DFT results

## ThMo2O6 in Pnma
r²SCAN+U results
maximum magnetic moment on an individual atom: 1.06 μ_B
J<sub>s</sub>: 0.00 T
FM stabilisation energy against the most favourable competing order: -2 meV per magnetic atom

## AcInGa in P6<sub>3</sub>mc, hexagonal, spin-orbit: if heavy
the Boltzmann equation for a metal (on r²SCAN's electron-phonon coupling, with PBEsol's spin-orbit correction) results
resistivity due to phonon scattering at 300 K, calculated with the r2SCAN functional and any correction for spin-orbit interaction: 85.03 μΩ cm
lowest principal value of ρ<sub>e</sub>-ph at 300 K from r2SCAN with any correction for spin-orbit interaction: 72.33 μΩ cm
resistivity along the most resistive direction divided by that along the least resistive (r²SCAN, any spin-orbit correction included): 1.29
conduction-electron mean free path at 300 K calculated with r2SCAN plus any correction for spin-orbit interaction: 3.0 nm
Drude relaxation time at 300 K: 5.7 fs
r2SCAN resistivity of a square wire of width 8 nm at 300 K, including any spin-orbit correction: 90.0 μΩ cm